DFT results

At the LDA level, YSi2 (space group No. 191) shows an average DOS within approximately ±0.2 eV of the Fermi level of 0.603 states/eV per atom and a mean Fermi velocity ⟨vF⟩ of 6.516 10⁵ m/s. At the PBEsol level, K5BrI4 (space group No. 139) shows a static dielectric constant κ of 6. According to HSE06, K4OBrI (space group No. 107) has a theoretical energy gap of 2.3 eV. According to PBEsol, IrRh2 (space group No. 164) has a volume of 14 A^3/atom. At the PBEsol level, FeCo3Pt2 (space group No. 10) shows a longitudinal wave velocity of the polycrystalline aggregate of 5.164 km s⁻¹, an aggregate shear-wave velocity VS of 2.718 km s⁻¹ and a Debye temperature from elastic wave velocities of 391.8 K. According to WC, Sr3As2 (space group P-3m1) has an orientationally averaged effective hole mass (harmonic average) of 0.253 m₀. According to HISS+SOC, Re3Si4 (space group No. 139) (at 8 GPa) has an average DOS within approximately ±0.2 eV of the Fermi level of 0.279 states/eV per atom. According to vdW-DF-cx, Cd4Te3O (space group No. 215) has an average DOS within approximately ±0.4 eV of the Fermi level of 0.347 states/eV per atom. At the PBEsol level, TiWSi (space group No. 107) shows a theoretical density of 9.830 g/cm³, a mean distance to the closest neighbouring atom of 2.661 Å, an a-axis length of 3.248 Å, a lattice parameter c of 8.321 Å and an average Si-site bond length (10 nearest neighbors) of 2.698 Å. At the PET-OMat-S (machine-learned potential) level, Mg2HgN2 (space group No. 139) shows an enthalpy of formation of -0.3 eV/atom. At the CAM-B3LYP level, KNa2TlBrCl3 (space group Pm) (-3% biaxial strain in the (001) plane) shows a theoretical energy gap of 7.0 eV. According to DSH+SOC, LaLuCu2O2Te2 (space group No. 99) has a theoretical energy gap of 1.9 eV.